LaZnAl (Imm2), neutral La vacancy (site 1 of 2), 24-atom cell by HSE12 (remark: doubtful: the average over energy may be far from the value at the Fermi level itself, and can even change the other way) → density of states within about 0.4 eV of the Fermi level 0.348 states/eV per atom
Ta2NbWS8 (P3m1), neutral S vacancy (site 8 of 8), 48-atom cell by DFT-HSE06 (remark: doubtful: the cells may differ in a second way, such as a distortion that only some of them made, so their differences needn't come from the stated change) → density of states within about 0.4 eV of the Fermi level 0.398 states/eV per atom
hexagonal Nb3Se4 (P6_3/m, #176), substitutional Pd impurity at the Nb site (Pd_Nb), sublattice concentration 1/12 by GFN1-xTB (tight binding) → density of states within about 0.4 eV of the Fermi level 0.976 states/eV per atom
monoclinic Co2Cu2Al3 (Cm, #8) by r2SCAN+rVV10 (remark: doubtful: the run may have ended in a false, metastable or unconverged electronic or spin state) → density of states within about 0.4 eV of the Fermi level 0.383 states/eV per atom, spin polarisation near the Fermi level -32.98 %, largest spin moment on one atom 1.604 μB
rhombohedral CrSb3S8 (R-3m, #166), neutral F interstitial (F_i), calculated in a cell of 24 atoms by r2SCAN+rVV10 → density of states within about 0.4 eV of the Fermi level 0.267 states/eV per atom, spin polarisation near the Fermi level -6.24 %, net spin moment of the cell 3.1 μB, largest spin moment on one atom 2.603 μB
ZrRhIn (Amm2) by MVS → density of states within about 0.4 eV of the Fermi level 0.716 states/eV per atom
tetragonal PdPtSi (P4/nmm, #129) by DFT-HSE06 → density of states within about 0.4 eV of the Fermi level 0.157 states/eV per atom
NdPt5 (P6/mmm), Y substituting for Nd, 1 in 6 by DFT-r2SCAN → density of states within about 0.4 eV of the Fermi level 0.985 states/eV per atom, spin polarisation near the Fermi level 38.55 %, net spin moment of the cell 16.38 μB, largest spin moment on one atom 3.294 μB
tetragonal RuCo2Al3 (P4/mmm, #123), neutral missing Al atom (v_Al) (8-fold site), calculated in a cell of 24 atoms by DFT-PBEsol → density of states within about 0.4 eV of the Fermi level 0.803 states/eV per atom
epsilon-FeSi-type NiSi, substitutional In impurity at the Ni site (In_Ni), sublattice concentration 1/16 by DFT-PBEsol → density of states within about 0.4 eV of the Fermi level 0.357 states/eV per atom
tetragonal Pd7InBi2Te2 (I4/mmm, #139) by r2SCAN+SOC → density of states within about 0.4 eV of the Fermi level 0.407 states/eV per atom
monoclinic TiWNi2Si2 (P2_1/m, #11), substitutional Cu impurity at the Ni site (Cu_Ni) (site 2 of 2), sublattice concentration 1/8 by optB86b-vdW → density of states within about 0.4 eV of the Fermi level 0.597 states/eV per atom
hexagonal LaCo (P6_3/mmc, #194) by DFT-PBEsol → density of states within about 0.4 eV of the Fermi level 0.828 states/eV per atom, spin polarisation near the Fermi level -4.55 %, largest spin moment on one atom 0.704 μB
tetragonal Sc2ZrIr9 (P4/mmm, #123), neutral missing Ir atom (v_Ir) (site 1 of 4), calculated in a cell of 24 atoms by DFT-PBEsol → density of states within about 0.4 eV of the Fermi level 0.902 states/eV per atom
CaTi2O4 (Cmcm), Pt substituting for Ca, 1 in 6 by DFT-PBEsol → density of states within about 0.4 eV of the Fermi level 0.393 states/eV per atom
monoclinic Co3Ag2Cu3 (Cm, #8), neutral missing Cu atom (v_Cu) (next to 3 Ag, 5 Co and 4 Cu), calculated in a cell of 24 atoms by HISS → density of states within about 0.4 eV of the Fermi level 0.236 states/eV per atom, spin polarisation near the Fermi level -11.59 %, net spin moment of the cell 17.57 μB, largest spin moment on one atom 2.031 μB
cubic TaMn2Al (Fm-3m, #225) by DFT-r2SCAN → density of states within about 0.4 eV of the Fermi level 0.609 states/eV per atom, spin polarisation near the Fermi level 5.34 %, largest spin moment on one atom 2.906 μB
Na3N (Pm-3m), neutral N vacancy, 32-atom cell by DFT-r2SCAN → density of states within about 0.4 eV of the Fermi level 0.212 states/eV per atom
trigonal BaSrPd2P2 (P-3m1, #164), substitutional Se impurity at the P site (Se_P), sublattice concentration 1/8 by DFT-PBEsol → density of states within about 0.4 eV of the Fermi level 0.539 states/eV per atom
Mg5Sc3 (Cmmm), Mn substituting for Sc (14-fold site), 1 in 12 by optPBE-vdW → density of states within about 0.4 eV of the Fermi level 0.890 states/eV per atom, spin polarisation near the Fermi level -2.36 %, largest spin moment on one atom 3.708 μB
hexagonal Mg15Sb (P-6m2, #187), substitutional Ag impurity at the Mg site (Ag_Mg) (site 2 of 5), sublattice concentration 1/45 by optB88-vdW → density of states within about 0.4 eV of the Fermi level 0.398 states/eV per atom
Hf3Zr3C4N2 (P-3m1) by HSEsol → density of states within about 0.4 eV of the Fermi level 0.153 states/eV per atom
orthorhombic LaPtSi2 (Cmcm, #63), neutral missing Si atom (v_Si) (3-fold site), calculated in a cell of 32 atoms by SG4 → density of states within about 0.4 eV of the Fermi level 0.393 states/eV per atom
monoclinic MgZrAu6 (C2/m, #12), substitutional Ti impurity at the Zr site (Ti_Zr), sublattice concentration 1/4 by optPBE-vdW → density of states within about 0.4 eV of the Fermi level 0.422 states/eV per atom
orthorhombic Ba2Pd4Sn3Bi (C222, #21), substitutional Pb impurity at the Sn site (Pb_Sn) (5-fold site), sublattice concentration 1/9 by DFT-HSE06 → density of states within about 0.4 eV of the Fermi level 0.405 states/eV per atom
tetragonal Hf2ZrAgN (P4/mmm, #123), neutral missing Ag atom (v_Ag), calculated in a cell of 30 atoms by vdW-DF2 → density of states within about 0.4 eV of the Fermi level 0.784 states/eV per atom
monoclinic Sb3AsTe3 (C2/m, #12), neutral Te-on-Sb antisite (Te_Sb) (site 3 of 3), calculated in a cell of 42 atoms by TM → density of states within about 0.4 eV of the Fermi level 0.262 states/eV per atom
MoPt2-type WPt2, substitutional Fe impurity at the Pt site (Fe_Pt), sublattice concentration 1/18 by DFT-PBEsol → density of states within about 0.4 eV of the Fermi level 0.568 states/eV per atom, spin polarisation near the Fermi level -8.85 %, net spin moment of the cell 1.418 μB, largest spin moment on one atom 1.761 μB
orthorhombic MgAg2TeSe4 (Imma, #74) by optB86b-vdW → density of states within about 0.4 eV of the Fermi level 0.347 states/eV per atom
monoclinic Sr2Au3Ag (Cm, #8), neutral missing Au atom (v_Au) (site 3 of 3), calculated in a cell of 24 atoms by DFT-r2SCAN → density of states within about 0.4 eV of the Fermi level 0.313 states/eV per atom
tetragonal LaCoSb2 (P4/nmm, #129) by DFT-PBEsol → density of states within about 0.4 eV of the Fermi level 0.665 states/eV per atom, spin polarisation near the Fermi level -4.12 %, largest spin moment on one atom 0.811 μB
Hf2Ru6C (Fm-3m), B substituting for C, 1 in 4 by DFT-r2SCAN → density of states within about 0.4 eV of the Fermi level 0.945 states/eV per atom